Calculated properties

Crystal  Symmetry  Case  Theory  Remark  ⁹¹Zr Fermi contact term A$_{iso}$ [MHz]
monoclinic zirconium oxide  P2$_1$/c  Sr substitutional on Zr, charge -1, spin 1/2, about C1 symmetry, nucleus: Zr with 7 O at 2.05 to 2.25 Å, 3.14 Å from the atom with the most spin  DFT-HSE06  this charge is never the stable one; the isotropic part is numerically unsure by about 3 MHz; the isotropic part lacks core polarization  4.09